DFT results

| Formula | Space group | Case | Theory | Remark | Result |
|---|---|---|---|---|---|
| cubic GaP | F-43m | shear plane (111), shear direction [11-2], remaining stresses zero | r²SCAN | - | strain along the plane normal under 21% shear 0.1 %; strain along the plane normal under 24.5% shear 0.0 %; strain along the plane normal under 28% shear -0.2 %; strain along the plane normal under 31.5% shear -0.4 %; strain along the plane normal under 35% shear -0.8 %; strain along the plane normal under 38.5% shear -1.2 % |
| cubic W | Pm-3n | A15 structure, (001)[110] shear, all other stress components relaxed | r²SCAN | the structure may change to another form before the highest stress; past the first instability in r2SCAN | strain along the plane normal under 29.8% shear 1.3 %; strain along the plane normal under 31.5% shear 1.5 %; strain along the plane normal under 35% shear 1.6 %; strain along the plane normal under 38.5% shear 1.6 %; strain along the plane normal under 42% shear 1.5 %; strain along the plane normal under 43.8% shear 1.5 % |
| AlN | P63mc | periodically ordered alloy containing 1 Y_Al per 4 Al lattice sites, wurtzite, charge-neutral Al3YN4 cell, space group P3m1, Y occupying entire (0001) planes, (10-10)[-12-10] shear with all other stress components relaxed | r²SCAN | the cell distorts with no load, and only one orientation of that was followed; a plane has slipped, so the cell is no longer wurtzite | strain along the plane normal under 1.4% shear 0.0 %; strain along the plane normal under 3.5% shear 0.1 %; strain along the plane normal under 7% shear 0.5 %; strain along the plane normal under 10.5% shear 1.0 %; strain along the plane normal under 14% shear 1.7 %; strain along the plane normal under 17.5% shear 2.5 % |
| tetragonal Al2Cu | I4/mcm | C16 structure, (110)[1-11] shear, all other stress components relaxed | r²SCAN | - | strain along the plane normal under 1.4% shear 0.0 %; strain along the plane normal under 3.5% shear 0.1 %; strain along the plane normal under 7% shear 0.5 %; strain along the plane normal under 10.5% shear 0.9 %; strain along the plane normal under 14% shear 0.7 %; strain along the plane normal under 17.5% shear 0.6 % |
| tetragonal NbP | I41md | NbAs-type phase, under pure shear stress on (001) along [110] | r²SCAN | - | strain along the plane normal under 1.4% shear 0.0 %; strain along the plane normal under 3.5% shear 0.1 %; strain along the plane normal under 7% shear 0.4 %; strain along the plane normal under 10.5% shear 1.0 %; strain along the plane normal under 14% shear 1.8 %; strain along the plane normal under 17.5% shear 2.9 % |
| cubic Al2Pt | Fm-3m | fluorite structure, (001)[110] shear, other stress components relaxed | r²SCAN | past the first instability in r2SCAN | strain along the plane normal under 10.5% shear -1.2 %; strain along the plane normal under 14% shear -2.2 %; strain along the plane normal under 17.5% shear -3.6 %; strain along the plane normal under 21% shear -5.2 %; strain along the plane normal under 24.5% shear -6.9 %; strain along the plane normal under 28% shear -8.6 % |
| cubic NbN | Fm-3m | (110)[1-10] shear superimposed on a constant hydrostatic tensile stress of 2 GPa, other stress components relaxed, stress and strain relative to the hydrostatic state | r²SCAN | in r2SCAN the structure is unstable, or nearly so, even before it's strained | strain along the plane normal under 1.4% shear 0.0 %; strain along the plane normal under 3.5% shear 0.3 %; strain along the plane normal under 7% shear 1.3 %; strain along the plane normal under 10.5% shear 2.7 %; strain along the plane normal under 14% shear 4.5 %; strain along the plane normal under 17.5% shear 6.8 % |
| InAs | F-43m | in shear on (110) along [001], other stresses relaxed | r²SCAN | - | strain along the plane normal under 21% shear 0.8 %; strain along the plane normal under 24.5% shear 1.5 %; strain along the plane normal under 26.2% shear 2.5 %; strain along the plane normal under 27.1% shear 3.1 %; strain along the plane normal under 28% shear 3.9 % |
| tetragonal In | I4/mmm | bct, (011)[11-1] shear, other stress components relaxed | r²SCAN | in r2SCAN the structure is unstable, or nearly so, even before it's strained | strain along the plane normal under 1.4% shear -0.2 %; strain along the plane normal under 2.4% shear -0.2 %; strain along the plane normal under 3% shear -0.1 %; strain along the plane normal under 3.5% shear -0.1 %; strain along the plane normal under 3.9% shear -0.1 %; strain along the plane normal under 4.4% shear -0.1 % |
| cubic LiF | Fm-3m | shear plane (110), shear direction [1-10], remaining stresses zero | r²SCAN | - | strain along the plane normal under 1.4% shear 0.0 %; strain along the plane normal under 3.5% shear 0.1 %; strain along the plane normal under 7% shear 0.5 %; strain along the plane normal under 10.5% shear 1.1 % |
| PtCoO2 | R-3m | delafossite structure, in shear on (0001) along [01-10], other stresses relaxed | r²SCAN | - | strain along the plane normal under 1.4% shear 0.0 %; strain along the plane normal under 3.5% shear 0.0 %; strain along the plane normal under 7% shear -0.2 %; strain along the plane normal under 10.5% shear -0.3 %; strain along the plane normal under 14% shear -0.6 %; strain along the plane normal under 17.5% shear -0.8 % |
| cubic AlNi | Pm-3m | shear plane (001), shear direction [100], remaining stresses zero | r²SCAN | past the first instability in r2SCAN | strain along the plane normal under 19.2% shear 6.2 %; strain along the plane normal under 21% shear 9.9 %; strain along the plane normal under 22.3% shear 12.6 %; strain along the plane normal under 24.5% shear 17.0 %; strain along the plane normal under 28% shear 21.9 % |